First-principles data

CdIn₂SnO₆ (cadmium indium tin oxide) (P6̄m2, no. 187); r²SCAN; cell volume per atom 13.8 A^3/atom
Cu₂ZnSnO₄ (copper zinc tin oxide) (P4mm, no. 99); PBE+D3(BJ); formation energy from the elements -0.77 eV atom⁻¹
AlPb₂TaO₆ (aluminum lead tantalum oxide) (Pmm2, no. 25); GGA-PBE; harmonic average of the effective mass of holes over crystal directions 0.507 m_0
ZnSiO3 (C2/m); GGA-PBE; computed band-gap energy 2.60 eV